We ran ωB97X-D3(BJ) on a ligand-transfer intermediate in the gas-phase reaction Rh(C<sub>2</sub>H<sub>5</sub>)<sub>2</sub>Cl + Zn(C<sub>2</sub>H<sub>5</sub>)<sub>2</sub> → Rh(C<sub>2</sub>H<sub>5</sub>)<sub>3</sub> + Zn(C<sub>2</sub>H<sub>5</sub>)Cl (singlet, containing both reactant and product bonds, off the reaction pathway) and found that its separation of the zinc and chlorine atoms between which the reaction forms a bond is 2.47 Å and its Mayer bond order (MBO) of the Zn–Cl bond created during the reaction is 0.36.